Calculated properties

Q: What does DFT-r2SCAN give for an O atom (bonded to 3 In and 1 Zn; 3.68 Å from the defect) at an O vacancy holding one H (charge +1; as H on metal; the missing O was bonded to 4 In; nearest metals In at 2.0 Å, In at 2.0 Å, In at 2.3 Å, In at 3.6 Å and In at 3.6 Å) in non-crystalline In–Ga–Zn oxide with [In]:[Ga]:[Zn] = 5:1:3 (remark: not checked against measurements; a learned potential made the glass; without the cell's charged background, about 0.2 eV higher per unit of positive charge; with the core hole its sign may differ)?
A: The initial-state O 1s binding-energy shift (relative to its element's mean in the defect-free film) is 0.06 eV and the initial-state O 1s binding-energy shift (relative to the same atom without the defect) is 0.05 eV.

Task: estimate the DFT-r2SCAN result for an O atom (bonded to 2 In and 1 Ga; 2.70 Å from the defect) at interstitial H (charge -1; as H on metal; nearest metals Ga at 1.6 Å, Zn at 1.8 Å, Ga at 2.8 Å, Ga at 2.9 Å and In at 3.1 Å) in non-crystalline In–Ga–Zn oxide with [In]:[Ga]:[Zn] = 1:4:1 (remark: not checked against measurements; a learned potential made the glass; usually not the lowest form at this charge; includes a lasting rearrangement of the glass; without the cell's charged background, about 0.2 eV higher per unit of positive charge; with the core hole its sign may differ).
Answer: initial-state O 1s binding-energy shift (relative to its element's mean in the defect-free film) -0.11 eV and initial-state O 1s binding-energy shift (relative to the same atom without the defect) -0.34 eV

Task: estimate the DFT-r2SCAN result for an O atom (bonded to 3 In; 3.30 Å from the defect) at an O vacancy with one H 2.0 Å away (charge -1; as H on metal; the missing O was bonded to 3 In and 1 Zn; the metals nearest to the vacant site are Zn at 1.5 Å, In at 2.0 Å, In at 2.3 Å, In at 2.8 Å and In at 3.0 Å) in amorphous In-Zn oxide (In:Zn = 1:1) (remark: not checked against measurements; a learned potential made the glass; it may ionize in a larger cell; metals trap two of the electrons, and in HSE06 such forms are almost never as stable as charge +1; without the cell's charged background, about 0.2 eV higher per unit of positive charge; with the core hole its sign may differ).
Answer: initial-state O 1s binding-energy shift (relative to its element's mean in the defect-free film) -0.23 eV and initial-state O 1s binding-energy shift (relative to the same atom without the defect) -0.12 eV

Task: estimate the DFT-r2SCAN result for an O atom (bonded to 3 In and 1 Ga; 2.72 Å from the defect) at an O vacancy holding two H (charge 0; as two H on metals; the missing O was bonded to 4 In; nearest metals In at 2.1 Å, In at 2.2 Å, In at 2.4 Å, In at 2.6 Å and In at 3.8 Å) in amorphous In-Ga-Zn oxide (In:Ga:Zn = 3:1:1) (remark: not checked against measurements; a learned potential made the glass; the structure isn't a minimum in HSE06; with the core hole its sign may differ).
Answer: initial-state O 1s binding-energy shift (relative to its element's mean in the defect-free film) -0.06 eV and initial-state O 1s binding-energy shift (relative to the same atom without the defect) -0.21 eV

Task: estimate the DFT-r2SCAN result for an O atom (bonded to 1 Ga and 2 Zn; 2.69 Å from the defect) at an O vacancy holding one H (charge -1; as H on metal; the missing O was bonded to 1 In, 1 Ga and 2 Zn; nearest metals In at 1.6 Å, Ga at 1.6 Å, Zn at 2.5 Å, Ga at 2.9 Å and Zn at 2.9 Å) in non-crystalline In–Ga–Zn oxide with [In]:[Ga]:[Zn] = 1:1:2 (remark: not checked against measurements; a learned potential made the glass; metals trap two of the electrons, and in HSE06 such forms are almost never as stable as charge +1; without the cell's charged background, about 0.2 eV higher per unit of positive charge; with the core hole its sign may differ).
Answer: initial-state O 1s binding-energy shift (relative to its element's mean in the defect-free film) -0.43 eV and initial-state O 1s binding-energy shift (relative to the same atom without the defect) -0.15 eV

Q: What does DFT-r2SCAN give for an O atom (bonded to 3 In; 1.80 Å from the defect) at an O vacancy holding two H (charge +2; as one H on metal and a hydroxyl; the missing O was bonded to 2 In and 2 Ga; nearest metals Ga at 1.9 Å, In at 2.2 Å, In at 2.3 Å, Ga at 3.3 Å and Ga at 3.5 Å) in amorphous In-Ga oxide (In:Ga = 2:1) (remark: not checked against measurements; a learned potential made the glass; without the cell's charged background, about 0.2 eV higher per unit of positive charge; with the core hole its sign may differ)?
A: The initial-state O 1s binding-energy shift (relative to its element's mean in the defect-free film) is 0.39 eV and the initial-state O 1s binding-energy shift (relative to the same atom without the defect) is 0.62 eV.

Q: What does DFT-r2SCAN give for an O atom (neighbours Ga at 1.85 Å (which has 4 O), Zn at 1.91 Å (4 O), In at 2.18 Å (6 O)) in non-crystalline In–Ga–Zn oxide with [In]:[Ga]:[Zn] = 1:2:1 (undefected host, quenched structure no. 8) (remark: not checked against measurements; a learned potential made the glass)?
A: The initial-state O 1s binding-energy shift (relative to its element's mean in the defect-free film) is -0.07 eV.

Q: What does DFT-r2SCAN give for an O atom (bonded to 2 Ga and 1 Zn; 3.32 Å from the defect) at an O vacancy (charge +2; the missing O was bonded to 2 In, 1 Ga and 1 Zn; nearest metals Ga at 2.0 Å, In at 2.1 Å, Zn at 2.2 Å, In at 2.2 Å and In at 3.4 Å) in amorphous In-Ga-Zn oxide (In:Ga:Zn = 3:2:1) (remark: not checked against measurements; a learned potential made the glass; without the cell's charged background, about 0.2 eV higher per unit of positive charge; with the core hole its sign may differ)?
A: The initial-state O 1s binding-energy shift (relative to its element's mean in the defect-free film) is 0.43 eV and the initial-state O 1s binding-energy shift (relative to the same atom without the defect) is 0.14 eV.

Q: What does DFT-r2SCAN give for an O atom (bonded to 1 Ga and 3 Zn; 2.86 Å from the defect) at an O vacancy holding one H (charge +1; as H on metal; the missing O was bonded to 1 Ga and 2 Zn; nearest metals Zn at 2.0 Å, Ga at 2.1 Å, Zn at 2.3 Å, Ga at 2.9 Å and Ga at 3.2 Å) in gallium zinc oxide (amorphous, 1 Ga per 1 Zn) (remark: not checked against measurements; a learned potential made the glass; without the cell's charged background, about 0.2 eV higher per unit of positive charge; with the core hole its sign may differ)?
A: The initial-state O 1s binding-energy shift (relative to its element's mean in the defect-free film) is 0.73 eV and the initial-state O 1s binding-energy shift (relative to the same atom without the defect) is 0.39 eV.

Q: What does DFT-r2SCAN give for an O atom (bonded to 4 Zn; 3.78 Å from the defect) at interstitial H (charge +1; as a hydroxyl; nearest metals Zn at 2.4 Å, Zn at 2.6 Å, Zn at 3.1 Å, Ga at 3.1 Å and Zn at 3.1 Å) in gallium zinc oxide (amorphous, 1 Ga per 5 Zn) (remark: not checked against measurements; a learned potential made the glass; without the cell's charged background, about 0.2 eV higher per unit of positive charge; with the core hole its sign may differ)?
A: The initial-state O 1s binding-energy shift (relative to its element's mean in the defect-free film) is 0.03 eV and the initial-state O 1s binding-energy shift (relative to the same atom without the defect) is 0.05 eV.

Task: estimate the DFT-r2SCAN result for an O atom (of a hydroxyl; neighbours Zn at 2.01 Å (which has 3 O), In at 2.12 Å (5 O), In at 2.62 Å (7 O); H at 0.993 Å; 0.99 Å from the defect) at an O vacancy holding two H (charge +2; as one H on metal and a hydroxyl; the missing O was bonded to 1 In and 3 Zn; nearest metals Zn at 1.9 Å, Zn at 2.0 Å, In at 2.2 Å, Zn at 2.2 Å and Zn at 2.8 Å) in indium zinc oxide (amorphous, 1 In per 2 Zn) (remark: not checked against measurements; a learned potential made the glass; without the cell's charged background, about 0.2 eV higher per unit of positive charge; with the core hole its sign may differ).
Answer: initial-state O 1s binding-energy shift (relative to its element's mean in the defect-free film) 0.66 eV and initial-state O 1s binding-energy shift (relative to the same atom without the defect) 0.56 eV

Task: estimate the DFT-r2SCAN result for an O atom (neighbours Ga at 1.83 Å (which has 4 O), Ga at 1.86 Å (4 O), In at 2.27 Å (5 O); 3.31 Å from the defect) at an O vacancy (charge 0; the missing O was bonded to 3 Ga; nearest metals Ga at 1.7 Å, Ga at 2.2 Å, Ga at 2.2 Å, Ga at 3.4 Å and Ga at 3.5 Å) in amorphous In-Ga oxide (In:Ga = 1:5) (remark: not checked against measurements; a learned potential made the glass; includes a lasting rearrangement of the glass; with the core hole its sign may differ).
Answer: initial-state O 1s binding-energy shift (relative to its element's mean in the defect-free film) 0.27 eV and initial-state O 1s binding-energy shift (relative to the same atom without the defect) 0.47 eV